Computed values

PbSnO$_2$ [P4/nmm] by PBE+D3(BJ) -> calculated smallest direct gap 1.684 eV
Cd$_2$Mg$_3$Zn$_5$Te$_{10}$ [Pm] by PBEsol -> cell volume per atom 30.8 Å³/atom
ferroelectric orthorhombic hafnium oxide (100), film 10.4 angstroms in thickness by PBE -> electron affinity (EA) 2.86 eV; vs measured: HfO2 (phase not stated): electron affinity = 2.7 eV
Zr$_2$S$_2$SeTe, neutral missing S atom (site 2 of 2) in a sheet, supercell of 36 atoms by PBE -> calculated widest gap in the density of states around E$_F$ 0.223 eV, calculated ε(lowest unoccupied) − ε(highest occupied) 0.000 eV
CaMg3O8 [R-3] by LDA -> a-axis lattice constant 6.914 Å, unit cell dimension c 8.532 Å
ordered PtS$_{0.5}$Se$_{1.5}$ [Cm], freestanding sheet, 2-layer stack by r2SCAN+D3(BJ) (remark: doubtful) -> electron affinity (EA) 4.95 eV
SnGeSeTe [R3m] by PBEsol (remark: without LO-TO splitting) -> highest phonon wavenumber at q = 0 (without LO–TO splitting) 165 cm^-1
HfZrCrN$_3$ [P3m1], neutral Cr antisite on the Zr site, 36-atom host supercell, chemical potentials taken from the elemental phases by r²SCAN (remark: doubtful: it includes the strain energy of another functional's geometry) -> ΔE$_f$ 2.55 eV
Fe4Co3Ni [P4/mmm] by SevenNet-l3i5 (machine-learned potential) (remark: doubtful: it relaxed to a cell whose proportions differ from the given one's by over 8%) -> incompressibility 184 GPa
VGeO$_4$ (100) [Cmmm], film 9.5 angstroms in thickness by PBEsol -> density of states within about 0.2 eV of the Fermi energy 0.301 states/eV per atom, spin polarisation in the vicinity of the Fermi level 84.01 %, highest spin magnetic moment among all atomic sites 0.742 Bohr magnetons
GeSb$_2$Se$_4$ [R3m], freestanding sheet, 2-layer stack by LDA -> cleavage energy E$_{cl}$ 0.48 J m⁻²
cesium tin(IV) iodide [Fm$\bar{3}$m], I-site Cl, site fraction 1/24 by PBE -> a-axis lattice constant 12.01 Å, average distance from the dopant site to its nearest neighbor 2.503 Å, relative change in volume per atom -0.852 %
Mg2CdZnO4 [R-3m], neutral Zn vacancy, 32-atom cell by PBEsol -> average outward movement of the atoms coordinating the defect site 0.103 Å, maximum change in position of a host atom 0.113 Å
Fe$_3$Co$_3$Ni$_2$Pd [P31m] by MACE-MPA-0 (machine-learned potential) -> G$_{Hill}$ 65.72 GPa, Young's modulus (Voigt–Reuss–Hill average) 174.2 GPa, ω$_{max}$(Γ) of the simulation cell 237.1 cm^-1, alloy formation enthalpy from the P3m1 parent compounds FeCoPd and FeCoNi 1.592 meV per atom
YScInN3 [P3m1] by PBEsol -> calculated widest gap in the density of states around E$_F$ 1.109 eV, calculated ε(lowest unoccupied) − ε(highest occupied) 1.109 eV
BiSbTe$_3$ [R3m], freestanding sheet, 2-layer stack by PBE+rVV10L (remark: doubtful) -> E$_{vac}$ − E$_{VBM}$ 4.97 eV
Bi2Sb4Se6Te3, sheet by HSE06@PBE -> E$_{vac}$ − E$_{VBM}$ 5.88 eV
lithium niobite (LiNbO$_2$), O-site P, site fraction 1/16 by LDA -> ΔE$_{sub}$ 6.63 eV
TaMoN (100) [P4/nmm], film 4.6 angstroms in thickness by vdW-DF2 -> specific surface energy 2.82 J m⁻²
TaRu$_3$ [Pm$\bar{3}$m] by PBEsol -> enthalpy of formation -0.17 eV atom⁻¹
Al2In2Sb3As [Cmm2] by PBEsol -> incompressibility 51 GPa
Sc2O3 [R-3c] by PBEsol -> a-axis lattice constant 5.314 Å, unit cell dimension c 14.13 Å, ρ 3.977 g/cm³, mean nearest-neighbor separation 2.058 Å, shortest interatomic distance 2.058 Å; vs measured: Sc2O3 (cubic, Ia-3): density = 3.864 g/cm³ (298 K)
FeNiB2 [Pmn21], (100) surface, 7.7 Å film by PBE (remark: doubtful) -> mean nearest-neighbor separation 1.937 Å, slab thickness between the outermost nuclei 6.184 Å, shortest interatomic distance 1.789 Å
yttrium orthoaluminate [R32], O-site N (next to 2 Al and 2 Y), dopant: N, 16.7% by HSE06@PBE -> calculated widest gap in the density of states around E$_F$ 2.598 eV, calculated ε(lowest unoccupied) − ε(highest occupied) 1.879 eV, net spin magnetisation per cell 1 Bohr magnetons, highest spin magnetic moment among all atomic sites 0.249 Bohr magnetons